First-principles data

With revTPSS, we obtain for Zr2MoPd (No. 123) an E_f of -0.4 eV per atom.
Calculations on La2Au4Zn3Cd (No. 21) with MACE-MPA-0 (machine-learned potential) yield an aggregate shear-wave velocity VS of 1.042 km/s and a Debye characteristic temperature from elastic data of 126.1 K.
With PBEsol, we obtain for ZrWNb2 (Fm-3m) a resistivity ρ at 300 K of 22 micro-ohm cm.
With PBEsol, we obtain for Sc2AuCu (Fm-3m) a min. optical phonon freq. at Γ (imag. as negative) of 59.34 cm-1.
Calculations on MgBi2Te4 (No. 166) with rVV10 yield a CBM effective mass of 0.11 m₀.
With PBEsol, we obtain for SrAlGaSe4 (Ama2) (on the lattice of BaAlGaSe4) (remark: without LO-TO splitting) a highest-frequency Γ mode without LO–TO splitting of 378 cm-1.
Calculations on V2CuCS2 (No. 156) with PBEsol (remark: doubtful) yield a resistivity ρ at 300 K of 108 micro-ohm cm.
With LDA, we obtain for IrWO5 (No. 107) (remark: doubtful: a missing or small moment may come from starting with too little spin, or none) a density of states within about 0.2 eV of the Fermi energy of 0.613 states/eV per atom and a maximum atom-resolved spin moment of 0.000 μ_B.